DFT results

- Ca₄PtZn₃ (space group Pmm2, #25), (001) surface, outermost layer Ca, subsurface Zn and, on the other side, outermost layer Ca, subsurface Pt: DFT-r2SCAN mean surface energy 0.57 J/m², mean tensile surface stress averaged over directions 0.7 N/m
- Sr₅Nb₅O₁₇ (space group Pnnm, #58), (110) surface, outermost layer O (out of NbO), subsurface O, O (out of SrO₂), Nb₂O₃ (out of Nb₂O₄), Sr₂O (out of Sr₂O₂) and Nb₂O₄ and, on the other side, outermost layer O (out of Sr₂O₂), subsurface O (out of Nb₂O₄), SrO (out of SrO₂), O, Sr, Nb, 3 O, Nb (out of NbO) and Sr₂O₂: DFT-r2SCAN mean surface energy 1.30 J/m², mean tensile surface stress averaged over directions 1.0 N/m